With HSE06 + one-dimensional multiphonon theory, we obtain for Va_Hf–H_i in monoclinic HfO2 in P21/c (total spin moment of 0 μB in the +1 charge state and 1 μB in the 0 charge state, with a metastable structure in the 0 charge state) (remark: a lower electronic state was found; the carrier changes its orbital on the way; one vibration describes it poorly; the host also self-traps holes; such values missed their lab check badly, and real capture can be far faster) a σp (direct multiphonon, 300 K, q = 0) of 2.4e-15 cm², a σp (direct multiphonon, 150 K, q = 0) of 4.3e-16 cm², a direct multiphonon hole capture coefficient at 300 K for the defect in charge state 0 of 1.6e-08 cm³/s and an activation energy of the hole capture cross section near 300 K for charge state 0 of 0.06 eV.
With HSE06 on r2SCAN geometries, we obtain for an O atom (bonded to 2 In and 1 Ga; to 2 In and 2 Ga without the defect; 2.76 Å from the defect) at an O vacancy (charge 0; the missing O was bonded to 3 In and 1 Ga; nearest metals In at 1.6 Å, In at 2.0 Å, Ga at 2.4 Å, In at 2.4 Å and In at 3.7 Å) in amorphous In-Ga oxide (In:Ga = 1:1) (remark: such values missed their lab check; a learned potential made the glass) an electric quadrupole coupling constant C_Q of the O-17 nucleus of 5.64 MHz.
Calculations on a surface O atom (bonded to H and Ga, and to Al of the adsorbate; 0.1 Å below the adsorbate-free surface's top heavy atom; one of 2 alike) beside the adsorbed product of the step O-H* + AlMe3 → O-AlMe2* + CH4 on hydroxylated β-Ga2O3(010), with 5.8 terminal OH and 5.8 bridging OH per nm² (coverage 0.73 per nm²) with r2SCAN on r2SCAN+rVV10 geometries (remark: the product may have lower forms) yield a Bader atomic charge q(O) in the electronic ground state of -1.33 e, an atoms-in-molecules (AIM) charge on O with the core vacancy present and its charge counted of -0.88 e and an initial-state O 1s CLS range over like atoms (max − min) of 0.19 eV.
With r2SCAN+rVV10 on rescaled r2SCAN geometries, we obtain for a S_i center in AlTiN2 in I41/amd (S kicks out one N and occupies its site, S2 partial pressure of 1 bar, neglecting compound formation) (remark: not checked against measurements; the small cell strains the interstitial, raising its energy) a log₁₀ ceq (dissolved S atoms per host atom, T = 100 °C) of -80.0, a log₁₀ ceq (dissolved S atoms per host atom, T = 400 °C) of -46.6 and a log₁₀ ceq (dissolved S atoms per host atom, T = 800 °C) of -31.1.
Calculations on a Zn atom (bonded to 4 O; 3.98 Å from the defect) at an O vacancy (charge 0; the missing O was bonded to 4 In; nearest metals In at 2.0 Å, In at 2.1 Å, In at 2.2 Å, In at 2.6 Å and Ga at 3.5 Å) in non-crystalline In–Ga–Zn oxide with [In]:[Ga]:[Zn] = 3:1:2 with HSE06 on r2SCAN geometries (remark: such values missed their lab check; a learned potential made the glass; includes a lasting rearrangement of the glass) yield a ⁶⁷Zn quadrupolar coupling constant C_Q of -17.7 MHz.
Calculations on the reaction SiH2N(CH3)2* → SiHN(CH3)2* + H* on Si-terminated HfSi(210) (axes b < c < a) with rev-vdW-DF2 yield a stretched Si-H bond length in the TS geometry (bond breaking) of 2.07 Å, a TS imaginary mode frequency with a frozen slab (absolute value) of 796 cm^-1, a net atomic Bader charges summed over the adsorbate in the transition state of -0.61 e and a zero-point vibrational energy correction to the forward reaction barrier of -0.10 eV.
Calculations on a tetragonal P4mm PbTiO3(001) ferroelectric capacitor with Fe(001) electrodes under short-circuit boundary conditions (17-cation-layer film, PbO termination, bcc-Fe strained to the film lattice, abrupt monodomain model) with LDA on r2SCAN+rVV10 geometries (remark: not checked against measurements; carriers spilled into the film in r2SCAN+rVV10, so barriers and fields reflect a pinned band edge, not the interface) yield an out-of-plane E-field in the film (negative if depolarizing) of -1.7 MV/cm.
With r²SCAN, we obtain for mode I cleavage on (100) in CaO in Fm-3m (remark: this method missed its lab check; leaves out plastic flow and lattice trapping) a mode I Griffith fracture toughness of 0.58 MPa m^0.5.
With r2SCAN+rVV10, we obtain for Mg2/Al(111) (energetically best arrangement flat on the substrate) a min. d(Mg–Mg), intracluster of 2.99 Å, a nearest-neighbour distance to surface Al of 2.86 Å, a Σm_Hirshfeld over the cluster atoms (spin only) of 0.0 μB and a cluster/support interaction energy with the isolated cluster kept at its adsorbed geometry (positive for attraction) of 2.72 eV.
With DD-RSH-CAM, we obtain for an Au_i center in ordered Hf0.5Zr0.5O2 in Cmmm (remark: this charge state isn't settled) a d_min(Au–O), q = -2 of 2.34 Å and a d_min(Au–O), q = -5 of 2.43 Å.
With transition-state theory on rev-vdW-DF2//r2SCAN+rVV10, we obtain for the etch step (*Si)(*SiH)Si(OH)2 + HF(g) → (*Si)SiF(OH)2 + *SiH2 (HF breaking the Si-Si chain bond; once the site has reacted with 1 H2O) on H-terminated Si(110) (one H per surface Si atom) (simulation box with 1.25 nm² in-plane area) (remark: r2SCAN+rVV10 missed its lab check on barriers) a log10 of the forward rate per vacant site (s⁻¹) from the gas at a reactant partial pressure of 1 Torr and 25 °C of -13.5, a log10 of the forward rate per vacant site (s⁻¹) from the gas at a reactant partial pressure of 1 Torr and 250 °C of -6.6, a log10 of the forward rate per vacant site (s⁻¹) from the gas at a reactant partial pressure of 1 Torr and 600 °C of -2.8, a log10 of the rate constant in s⁻¹ for passage from the adsorbed state through the TS at 25 °C of -11.7, a log10 of the rate constant in s⁻¹ for passage from the adsorbed state through the TS at 250 °C of -1.3 and a log10 of the rate constant in s⁻¹ for passage from the adsorbed state through the TS at 600 °C of 4.3.
Calculations on Mn_Ga–Si_Ga in wurtzite GaN in P63mc (q = +1, S = 2, approx. Cs point group) with r2SCAN on HSE06 geometries yield a total net spin on gallium atoms of 0.11 electrons, a total net spin on manganese atoms of 3.74 electrons, a total net spin on nitrogen atoms of 0.14 electrons and a total net spin on silicon atoms of 0.01 electrons.
With transition-state theory with Eckart tunneling on PW6B95-D3(BJ)//ωB97X-D3(BJ), we obtain for the gas-phase silylation Ru(Me-amd)2(CO)2 + SiH2Cl2 → Ru(Me-amd)(SiHCl2)(CO)2 + HMe-amd (HMe-amd: N,N'-dimethylacetamidine, Me-amd: N,N'-dimethylacetamidinate) (remark: not checked against measurements; part of the path wasn't followed, so the barrier may be higher) a log₁₀ of the rate coefficient in cm³ molecule⁻¹ s⁻¹ at 100 °C in the high-pressure limit of -23.9, a log₁₀ of the rate coefficient in cm³ molecule⁻¹ s⁻¹ at 200 °C in the high-pressure limit of -22.4, a log₁₀ of the rate coefficient in cm³ molecule⁻¹ s⁻¹ at 300 °C in the high-pressure limit of -21.3 and a log₁₀ of the rate coefficient in cm³ molecule⁻¹ s⁻¹ at 400 °C in the high-pressure limit of -20.5.
With r2SCAN+rVV10//rev-vdW-DF2, we obtain for Ir(C2H4)2Cp adsorbed on Ir(111) precovered with 1.2 (Cp) per nm² (1.61 nm² cell) (remark: the same calculation in rev-vdW-DF2 missed its lab check on clean surfaces) a formation energy (against Ir(C2H4)2Cp(g)) of -1.07 eV.
With RPBE, we obtain for the W/TiN/W trilayer of bcc W(110) and approximately 5 Å of TiN quenched from the melt (lowest-energy of 3 small samples, layers listed bottom to top, close-packed rows parallel) (remark: the same calculation in r2SCAN missed its lab check; a learned potential made the glass; the film has reacted with the leads) a rigid-separation work at the weakest cleavage plane of 4.37 J/m², a relaxed separation work at the cut weakest under rigid separation of 3.26 J/m², a W_sep (rigid), lower W to TiN of 5.60 J/m² and a rigid work of separation between the TiN and the upper W of 5.04 J/m².
With harmonic transition-state theory on optB88-vdW//rev-vdW-DF2, we obtain for the Pt(CH3)2(CO)2 + H → Pt(CH3)(CO)2 + CH4 reaction with all species adsorbed on Pt(111) (remark: the same calculation in rev-vdW-DF2 missed its lab check on barriers; a ligand is bound by another atom than usual) a log10 of the reverse reaction rate per site in s⁻¹ at unit coverages and 300 °C of 3.0.